DFT results

Q: What does HSE06 hybrid DFT give for monoclinic La5NS4 (C2/m)?
A: The DOS within ~0.4 eV of E_F is 0.345 states/eV per atom.

Q: What does DFT (PBEsol) give for an arsenic-on-nitrogen substitution (AsN) (next to 4 Al) in tetragonal Ga2Al3N4P (I-4m2) (1 of 20 replaced)?
A: The DOS within ~0.4 eV of E_F is 0.039 states/eV per atom.

Task: estimate the HSE06 hybrid DFT result for trigonal Ti4Si2CN (P-3m1).
Answer: DOS within ~0.4 eV of E_F 0.319 states/eV per atom

Q: What does HSEsol give for tetragonal LaRuSn3 (I4mm)?
A: The DOS within ~0.4 eV of E_F is 0.322 states/eV per atom.

Task: estimate the vdW-DF-cx result for neutral interstitial zirconium (Zr_i) in tetragonal Hf2ZrRh (P4/mmm) (simulation box of 32 atoms).
Answer: DOS within ~0.4 eV of E_F 0.954 states/eV per atom

Q: What does r2SCAN meta-GGA give for TiCr2 (Fd-3m)?
A: The DOS within ~0.4 eV of E_F is 0.586 states/eV per atom.

Task: estimate the WC result for β-WB (Cmcm).
Answer: DOS within ~0.4 eV of E_F 0.388 states/eV per atom

Q: What does DFT (PBEsol) give for Eu substituting for Ba in BaAuZn2Ga (I4mm) (1 in 5)?
A: The DOS within ~0.4 eV of E_F is 0.727 states/eV per atom, the DOS spin polarization near E_F is 32.88 %, the total magnetization of the cell is 7.207 μ_B and the largest on-site spin moment is 6.811 μ_B.

Task: estimate the LDA (VWN) result for NbRu2Zn (Immm).
Answer: DOS within ~0.4 eV of E_F 0.818 states/eV per atom

Task: estimate the r2SCAN+SOC result for a neutral Sc-on-Sb antisite in Ba2Sc2Sb2P (I4/mmm) (35-atom cell).
Answer: DOS within ~0.4 eV of E_F 0.848 states/eV per atom

Q: What does DFT (PBEsol) give for tetragonal Mg4ScRh5 (P4/mmm)?
A: The DOS within ~0.4 eV of E_F is 0.588 states/eV per atom.

Task: estimate the HSE06 hybrid DFT result for a vanadium-on-niobium substitution in monoclinic TaNbWCo9 (C2) (1 of 4 replaced).
Answer: DOS within ~0.4 eV of E_F 0.444 states/eV per atom